Computed values

Si dangling bond (backed by two Si and one Ge) with added F near the interface of SiO2 on Si0.5Ge0.5(001) strained to Si, 0.8 Å into the Si0.5Ge0.5 from interface 2; HISS (remark: one site in one model; shallow levels aren't counted; a lower structure may be missing); stable charge state across the Si0.5Ge0.5 band gap: 0.00 e